First-principles data

AlIn3SbN3 in Pmm2 / PET-OMAD-S (machine-learned potential) / lowest ω_opt(Γ) (< 0 if imaginary) 72.54 cm-1
CaMgSeS in Amm2, -1.2% uniaxial strain along [010] / r²SCAN / strain energy per atom 0.727 meV atom⁻¹ / uniaxial stress (+ tensile, − compressive) -0.822 GPa
InGaAl2N4 in C2/m, at 2.5 GPa / evGW@r2SCAN / theoretical lowest direct band-gap energy E_dir 3.814 eV
Fe-Rh-Ni compound FeRhNi4 in Amm2 / vdW-DF-C09 / electronic density of states near the Fermi level (within about 0.2 eV) 1.024 states/eV per atom / spin polarization around the Fermi energy -49.79 % / max. atomic spin moment m_s 2.822 Bohr magnetons
Ca-La-Au compound CaLaAu2 in Fm-3m / mBEEF / formation energy from the elements -0.9 eV/atom
rock-salt PbSe in Fm-3m, +1% biaxial strain parallel to (110), zero out-of-plane strain / r2SCAN+rVV10 / strain energy per atom 2.234 meV atom⁻¹ / average in-plane stress (tensile positive) 1.212 GPa
AlGaPN in Pmm2 / AM05 / theoretical energy band gap 0.0 eV
yttrium chromium fluoride YCrF6 in R-3, (0001) plane strained biaxially by -3% / PBE0 / lowest ω_opt(Γ) (< 0 if imaginary) 62.03 cm-1